First-principles data

1. hexagonal SiGe [P63mc], neutral missing Si atom (VSi) (site 1 of 3), simulation box of 36 atoms: GGA-PBEsol (remark: doubtful: the moment doesn't fit the electron count, so bands are partly filled on this k-mesh) theoretical energy gap between occupied and unoccupied states 0.000 eV
2. tetragonal magnesium scandium iridium boride (Mg2Sc2Ir4B) [I4/mmm], (1 0 1) slab, 18.7 Å thick layer: HSE06 hybrid DFT DOS within ~0.2 eV of E_F 0.179 states/eV per atom